{"compound": "F-43m phase of GaP with Mg-for-Ga substitution at 6.25% of the Ga positions (doping level 1.5×10²¹ cm⁻³)", "system": "regularly spaced neutral dopants, constrained to the pristine r2SCAN cell, no SO coupling", "method": "DFT-r2SCAN", "remark": "the same calculation in HSE06 missed its lab check", "m*_opt (holes) [m0]": 0.532, "bare plasma frequency ωp [eV]": 2.00}
{"compound": "bare RuO2(110)", "system": "ordered monolayer of the sulfonic acid C12H26O3S (R-SO3H → RSO3* + H*, R = dodecyl, H* on a surface anion)", "method": "rev-vdW-DF2", "remark": "not checked against measurements; r2SCAN+rVV10's magnetism here may be an artefact; a small difference, which magnifies errors; at one density or more, not every molecule is bonded to the surface; at one density or more, protons moved, so the layer isn't quite the equation's product; at one density or more, without spin, though the layer may be magnetic", "reaction energy per additional molecule as coverage goes from 3.40 to 5.10 nm⁻² (negative if favourable) [eV]": -1.8}